Calculated properties

According to r²SCAN, Cd₂InGe₂N₅ (space group C222₁, #20) has a volume of 13.5 Å³ per atom. According to r²SCAN+rVV10, FrCsTe (space group P-62m, #189) has a volume of 52.3 Å³ per atom.